bare (100) face of TiN, reaction [C2H5O]* + MoOCl4 → Cl* + [C2H5O]MoOCl3 at a full inhibitor layer of ethanol (bound by EtOH → C2H5O* + ½ H2; 6.7 per nm²), less one molecule per cell,, at a gas pressure of 10 Pa, in a 1.78 nm² simulation cell; transition-state theory on r²SCAN+rVV10 (remark: not checked against measurements; no saddle was found; the products lie above the transition state; with estimated vibrations); log10 of the reactive sticking coefficient at 400 °C 0.0